Calculated properties

DFT-r2SCAN predicts that Mg2Pt5Au (Pbam) has a CIE L* of 86, an a* (CIELAB colour) of -5, a yellowness (b*) of 3 and a chroma (C*<sub>ab</sub>) of 6. r²SCAN shifted to the HSE06 gap gives K<sub>2</sub>CuCdF<sub>6</sub> (P4/mmm) a lowest photon energy with direct absorption coefficient α<sub>dir</sub> ≥ 1 μm⁻¹ of 3.91 eV, a theoretical absorption onset relative to the band gap of 0.15 eV, a lowest photon energy with direct absorption coefficient α<sub>dir</sub> ≥ 10 μm⁻¹ of 5.86 eV, a direct absorption coefficient at 589 nm of 0.00 per μm and a theoretical maximum power conversion efficiency of a 0.5 μm thick solar cell from direct absorption of 0.1 %. r²SCAN shifted to the HSE06 gap predicts that melilite-type Ca<sub>2</sub>MgGe<sub>2</sub>O<sub>7</sub> has an ordinary-ray index of refraction at a wavelength of 589 nm of 1.71 and a refractive index at 589 nm for light polarized along c of 1.76. DFT-r2SCAN predicts that Y<sub>6</sub>P<sub>3</sub>TeSe<sub>2</sub> (C2/m) has an elastic stiffness C46 of -8.4 GPa. DFT-r2SCAN predicts that TaIr2Pd (P4/mmm) has a G of 158 GPa, a Young's modulus of 404 GPa, a lateral contraction ratio ν of 0.28, a density of 18.7 g/cc, a bulk modulus of 306 GPa and a universal anisotropic index of 0.30. r²SCAN with spin–orbit coupling predicts that C<sub>11</sub>H<sub>13</sub>CrNO<sub>5</sub>S (P-1) has a VB spin splitting of 0.00 meV, a valence-band spin-splitting coefficient α of 0.00 eV Å, a magnitude of the conduction-band spin splitting of 0.00 meV and a spin-splitting parameter α of the conduction band of 0.00 eV Å. r²SCAN+rVV10 gives Cs<sub>3</sub>AcSc<sub>2</sub>Te<sub>6</sub> (C2/m) an energy above the convex hull of 30 meV per atom, a cohesive energy per atom of 4.02 eV per atom, a density of 5.28 g/cc and a ΔE<sub>f</sub> with SOC of -1.547 eV per atom. DFT-r2SCAN gives Rb<sub>2</sub>TiOs<sub>3</sub>O<sub>12</sub> (C2) an atomic volume of 14.5 Å^3/atom.